| Compound | Space group | Case | Functional | Remark | Result |
|---|---|---|---|---|---|
| Ta3W5 | R32 | - | PET-OMAD-S (machine-learned potential) | - | volume 17 Å³ per atom |
| Cd2HgS2Te | Imm2 | neutral point defect S_Te, 30-atom cell, from the pure elements | PBEsol | - | formation energy -0.3 eV |
| Sr2Pt4AlGe3 | P-4m2 | neutral point defect Va_Pt (site 1 of 3), 30-atom cell, from the pure elements | r²SCAN | - | formation energy 1.3 eV |
| Sr2MgAg | Fm-3m | point defect Ba_Sr, 1 in 16 | HSE06 | doubtful: it includes the strain energy of another functional's geometry | substitution energy 0.0 eV |
| Sr5Au2Sn5 | C2/m | neutral Sr-on-Sn antisite (8-fold site), 36-atom cell, from the pure elements | r²SCAN | doubtful: a label or description may not fit the structure that was computed | formation energy 1.1 eV |
| FrK2As | Fm-3m | point defect Si_As, 1 in 8 | PBEsol | - | net spin moment of the cell 1 μB; largest spin moment on one atom 0.517 μB |
| MnFeSi2 | Fm-3m | point defect In_Si, 1 in 16 | LDA | doubtful | net spin moment of the cell 0.003 μB; largest spin moment on one atom 0.001 μB |
| YNiP | P6_3/mmc | neutral point defect P_Ni, 36-atom cell | r²SCAN | - | density of states within about 0.4 eV of the Fermi level 0.467 states/eV per atom |
| Ti4Cu5Ag | Cmmm | - | PBEsol | - | volume 14 Å³ per atom |
| ZrTiPt2Si2 | Pmc2_1 | - | HSE06 | - | calculated band gap 0.0 eV |
| BaSiSe3 | C2/m | - | r²SCAN+SOC | - | electron effective mass 0.73 electron masses |
| Co2AuCuN | P4/mmm | - | PBEsol+DMFT | - | largest lasting moment of a d shell in the paramagnet 1.025 μB; largest instantaneous moment of a d shell 1.625 μB; mass enhancement of the quasiparticles 3.804 |
| CaHfV2O8 | I-4m2 | - | optB88-vdW | - | calculated widest gap near the Fermi level 2.553 eV; calculated gap between filled and empty levels 2.553 eV |
| Ni3Co4Ru | P4/mmm | - | PBEsol | - | calculated band gap 0.0 eV |
| ordered ZnS0.75Te0.25 | Amm2 | neutral point defect Va_S (site 1 of 2), 32-atom cell | HSE06 | - | mean outward shift of the defect site's first shell of neighbours -0.126 Å; largest shift of a host atom 0.735 Å |
| HfWSi2C4 | P3m1 | point defect In_Si (site 1 of 2), 1 in 8 | PBEsol | - | density of states within about 0.4 eV of the Fermi level 0.356 states/eV per atom |
| CoNi3Ag2Sb8 | Cm | - | PBEsol | - | mean distance from Co to its 8 nearest neighbours 2.704 Å; mean distance from Ni to its 8 nearest neighbours 2.724 Å |
| Sr3AuIn3Ge2(10-10) slab | P-62m | 19.6 Å film | PBEsol | - | surface energy 0.8 J/m² |
| Cd6SSe2Te3 | Pmm2 | - | HSE06 | - | calculated widest gap near the Fermi level 1.317 eV; calculated gap between filled and empty levels 1.317 eV |
| In6P2As3Sb | P3m1 | point defect N_P (site 1 of 2), 1 in 6 | HSEsol | - | density of states within about 0.4 eV of the Fermi level 0.366 states/eV per atom |
| Ta3W2N5 | P-6m2 | neutral Ta vacancy (site 1 of 2), 40-atom cell | PBEsol | - | density of states within about 0.4 eV of the Fermi level 0.334 states/eV per atom |
| Pd3Ge | I4/mcm | neutral point defect Va_Ge, 32-atom cell, Ge-rich | PBEsol | - | formation energy 3.1 eV |
| ordered InSe0.75S0.25 | R3m | neutral point defect Va_In (site 4 of 4), 32-atom cell, from the pure elements | rVV10 | - | formation energy 2.3 eV |
| 3C-SiC | F-43m | V substituting for Si, 1 in 27 | HSE06 | - | calculated gap between filled and empty levels 1.392 eV; net spin moment of the cell 1 μB; largest spin moment on one atom 1.009 μB |